GGA-PBE run on WVO₄ in Cmmm finished: theoretical density = 7.614 g/cm³, mean nearest-neighbour distance = 1.966 Å, lattice parameter a = 6.644 Å, b = 6.852 Å, cell length c = 2.862 Å, mean bond length between the V site and its 6 nearest neighbours = 1.990 Å
GGA-PBEsol run on MgZnO2 in Cm, -3% biaxial strain in the (001) plane finished: electron effective mass = 0.26 m_0
PET-MAD-S 1.6 (machine-learned potential) run on Ag₃In₃PbSb in Pm finished: bulk modulus B0 = 55 GPa
PBE+U run on pyrochlore Tm₂V₂O₇ finished: lattice parameter a = 10.03 Å [observed: a = 9.957 Å (cubic)]